Simulation summary

amorphous SiO2 surface bearing 4.1 OH groups per nm², reaction Mo(PhEt)2 → Mo(PhEt)* + PhEt (Mo(PhEt)2 = bis(ethylbenzene)molybdenum), 1.45 nm² cell by ωB97M-V//r2SCAN+rVV10 (remark: r2SCAN+rVV10 missed its lab check on barriers; a lower path may exist; from a constrained structure, not a true saddle; one patch of a glass that a learned potential made; the slab has a lower form) → activation barrier (from the adsorbed state) 2.76 eV, transition-state energy (relative to the separated reactants) 1.41 eV